BaRh6Ge4 in P-6m2, neutral Rh-on-Ge antisite (9-fold site), 33-atom cell, from the pure elements by HSE06 (remark: doubtful: it includes the strain energy of another functional's geometry) → E_form 4.82 eV
rock-salt VN in Fm-3m by GFN1-xTB (tight binding) → polycrystalline P-wave velocity 5.842 km/s, S-wave velocity of the polycrystalline material 2.686 km/s, Debye temperature Θ_D from the average sound velocity 444.5 K; vs measured: Debye temperature 420 K (calorimetric)